Formula	System	Theory	Remark	Ionisation energy [eV]
In4Se3S	sheet, +1.6% biaxial strain in its plane	SCAN	doubtful	6.14